Calculations on AlB$_{5}$P$_{6}$ (#189) with GFN1-xTB (tight binding) (remark: doubtful: the gap is so narrow that the bands may be crossed or inverted) yield a theoretical minimum direct band gap of 0.113 eV.